crystal & space group & case & theory & remark & energy relative to the P3m1 order with 40% unlike pairs [meV/atom] \\
\hline
NbMoSi2C4 & P3m1, No. 156 & 30% unlike-species pairs, P3m1 ordering & HSE06 & doubtful: it includes the strain energy of another functional's geometry & -65.64 \\
ZrMoSi2C4 & P3m1 & P3m1 order with 20% unlike pairs & r2SCAN+D3(BJ)-ATM & - & -89.22 \\
In4NP2Sb & P3m1, No. 156 & 30% unlike-species pairs, P3m1 ordering & MS-PBEl & doubtful: it includes the strain energy of another functional's geometry & 0.873 \\
TaNb2SiC4 & P3m1, No. 156 & 30% unlike-species pairs, P3m1 ordering & HSE06 & doubtful: it includes the strain energy of another functional's geometry & -5.535 \\
Ga4N2PAs & P3m1, No. 156 & 10% unlike-species pairs, P3m1 ordering & GAM & doubtful: it includes the strain energy of another functional's geometry & -17.63 \\